Bi substituting for Sn in Au8Sn (space group I4/mmm) (1 in 8) was studied in PBEsol, where its mean density of states in a window of roughly ±0.4 eV centred on EF equals 0.326 states/eV per atom.

The neutral point defect V_O (next to 1 Pb and 1 Ta) in K3Ta2PbO9 (space group P-3m1) (calculated in a cell of 30 atoms) was studied in PBEsol, where its mean density of states in a window of roughly ±0.4 eV centred on EF equals 0.006 states/eV per atom.

Within r2SCAN, a neutral Sn interstitial in AuInSn (space group Cm) (36-atom cell) is found to have a mean density of states in a window of roughly ±0.4 eV centred on EF of 0.334 states/eV per atom.

The neutral point defect v_V (6-fold site) in V5GaGe2 (space group C2/c) (calculated in a cell of 32 atoms) was studied in SG4, where its mean density of states in a window of roughly ±0.4 eV centred on EF equals 0.876 states/eV per atom.

Within SOGGA, a neutral Nb interstitial in Hf3NbS8 (space group P-3m1) (36-atom cell) (remark: doubtful: the cells may differ in a second way, such as a distortion that only some of them made, so their differences needn't come from the stated change) is found to have a mean density of states in a window of roughly ±0.4 eV centred on EF of 0.190 states/eV per atom.

Within HSE12s, the neutral point defect V_Y (next to 1 Pt and 5 S) in Y5PtS4 (space group I4/mmm) (calculated in a cell of 30 atoms) is found to have a mean density of states in a window of roughly ±0.4 eV centred on EF of 0.393 states/eV per atom.

Within vdW-DF3-opt2, the point defect Mg_Al (next to 4 N) in Al3N2As (space group P6_3mc) (1 of 24 replaced) is found to have a mean density of states in a window of roughly ±0.4 eV centred on EF of 0.088 states/eV per atom.

Within HSE06, Nb6WAl (space group Pm-3) is found to have a mean density of states in a window of roughly ±0.4 eV centred on EF of 0.642 states/eV per atom.

Within PBEsol, the point defect Se_O (site 1 of 2) in CaNi4O8 (space group R-3m) (1 of 16 replaced) (remark: doubtful: the moment doesn't fit the electron count, so bands are partly filled on this k-mesh) is found to have a mean density of states in a window of roughly ±0.4 eV centred on EF of 0.502 states/eV per atom, a spin polarization near the Fermi level of 32.39 %, a net magnetic moment of the simulation cell (spin only) of 3.147 μB and a maximum atom-resolved spin moment of 1.308 μB.

Within r2SCAN, the point defect Re_Si in hexagonal pentatitanium trisilicide (1 of 12 replaced) is found to have a mean density of states in a window of roughly ±0.4 eV centred on EF of 0.722 states/eV per atom.

Within HSE06, Ag3AuCu2Ga4 (space group Amm2) is found to have a mean density of states in a window of roughly ±0.4 eV centred on EF of 0.257 states/eV per atom.

The point defect Ta_W in tungsten digermanide (space group I4/mmm) (1 of 9 replaced) was studied in WC, where its mean density of states in a window of roughly ±0.4 eV centred on EF equals 0.291 states/eV per atom.

The point defect Ag_Au (site 2 of 3) in Sr2Au4ZnAl3 (space group P-4m2) (25% Ag doping) was studied in r2SCAN, where its mean density of states in a window of roughly ±0.4 eV centred on EF equals 0.476 states/eV per atom.

Within PBEsol, the neutral point defect Ta_Al in TaCu2Al (space group P4mm) (calculated in a cell of 32 atoms) is found to have a mean density of states in a window of roughly ±0.4 eV centred on EF of 0.411 states/eV per atom.

The point defect S_Te (3-fold site) in delta-Sb2Te (1 of 12 replaced) was studied in v2-sregTM (remark: doubtful), where its mean density of states in a window of roughly ±0.4 eV centred on EF equals 0.161 states/eV per atom.

Nb2Si3C5 (space group P3m1) was studied in MN12-L, where its mean density of states in a window of roughly ±0.4 eV centred on EF equals 0.335 states/eV per atom.

Within HSE06, MgRh6Si4 (space group P-6m2) is found to have a mean density of states in a window of roughly ±0.4 eV centred on EF of 0.266 states/eV per atom.

Within PBEsol, the point defect Au_Cu (site 2 of 2) in YbCu2 (space group P6_3/mmc) (4.17% Au doping) (remark: doubtful: the average over energy may be far from the value at the Fermi level itself, and can even change the other way) is found to have a mean density of states in a window of roughly ±0.4 eV centred on EF of 2.833 states/eV per atom.

Within r2SCAN+D3(BJ)-ATM, the point defect Ga_Si (next to 3 Mo, 5 Si and 2 W) in W3MoGe2Si6 (space group C2/m) (1 of 18 replaced) is found to have a mean density of states in a window of roughly ±0.4 eV centred on EF of 0.172 states/eV per atom.

Within PBEsol, MgZnScAs2 (space group P3m1) is found to have a mean density of states in a window of roughly ±0.4 eV centred on EF of 0.444 states/eV per atom.

AuCu5Sn6 (space group P-3m1) was studied in PBEsol, where its mean density of states in a window of roughly ±0.4 eV centred on EF equals 0.327 states/eV per atom.

W8Ir8MnCo15 (space group Cm) was studied in HSE06, where its mean density of states in a window of roughly ±0.4 eV centred on EF equals 0.340 states/eV per atom, its spin polarization near the Fermi level equals 31.57 % and its maximum atom-resolved spin moment equals 3.683 μB.

The neutral point defect V_As in YNbAsO (space group P4/nmm) (calculated in a cell of 32 atoms) was studied in mTASK, where its mean density of states in a window of roughly ±0.4 eV centred on EF equals 0.333 states/eV per atom.

Within r2SCAN+SOC, the neutral point defect V_Al (4-fold site) in Sr2Pt4CuAl3 (space group P-4m2) (calculated in a cell of 30 atoms) is found to have a mean density of states in a window of roughly ±0.4 eV centred on EF of 0.387 states/eV per atom.

The point defect Au_Rh (11-fold site) in NbRh5Si (space group P4/mmm) (1 of 20 replaced) was studied in r2SCAN+SOC, where its mean density of states in a window of roughly ±0.4 eV centred on EF equals 0.658 states/eV per atom.

Within SOGGA, La3Au8Al3 (space group P-1) is found to have a mean density of states in a window of roughly ±0.4 eV centred on EF of 0.518 states/eV per atom.

SrPt4ZnSb (space group P-1) was studied in SOGGA, where its mean density of states in a window of roughly ±0.4 eV centred on EF equals 0.334 states/eV per atom.

Within HSE06, La2Ni4AgSi3 (space group P-4m2) is found to have a mean density of states in a window of roughly ±0.4 eV centred on EF of 0.494 states/eV per atom.

Within r2SCAN, the point defect Cd_Ag in AgInSn2 (space group P4/mmm) (1 of 9 replaced) (remark: doubtful) is found to have a mean density of states in a window of roughly ±0.4 eV centred on EF of 0.376 states/eV per atom.

Li substituting for Cu (site 2 of 3) in AuCu2Sn (space group Amm2) (6.25% Li) was studied in PBEsol, where its mean density of states in a window of roughly ±0.4 eV centred on EF equals 0.293 states/eV per atom.

Within r2SCAN, the neutral point defect V_W (site 2 of 2) in NbWCN (space group Cm) (calculated in a cell of 24 atoms) is found to have a mean density of states in a window of roughly ±0.4 eV centred on EF of 0.282 states/eV per atom.

Within HSE06, the point defect In_Al in TiAuAl (space group I4mm) (1 of 9 replaced) is found to have a mean density of states in a window of roughly ±0.4 eV centred on EF of 0.398 states/eV per atom.